Simulation summary

Compound & System & Theory & Remark & ¹⁷O C_Q [MHz] \\
\hline
amorphous InGaZnO4 & O atom (bonded to 1 In, 1 Ga and 2 Zn; 2.34 Å from the defect) at interstitial H (charge -1; as H on metal; nearest metals Zn at 1.6 Å, Zn at 1.8 Å, Ga at 2.6 Å, Zn at 2.7 Å and In at 3.2 Å) & LAK on r2SCAN geometries & such values missed their lab check; a learned potential made the glass; usually not the lowest form at this charge & -2.90 \\